Simulation summary

| Crystal | Symmetry | Theory | Remark | Enthalpy of mixing ΔH_mix from the P4/mmm end members Ba₅Bi₂O₂ and Ca₅Bi₂O₂ [meV atom⁻¹] |
|---|---|---|---|---|
| BaCa₄Bi₂O₂ | Pmm2, orthorhombic | GGA-PBEsol | doubtful: the cell and its end members may not have kept one structure | 47.95 |
| Ba₂Ca₃Bi₂O₂ | P4̄m2, tetragonal | MS1 | doubtful: the cell and its end members may not have kept one structure | 50.93 |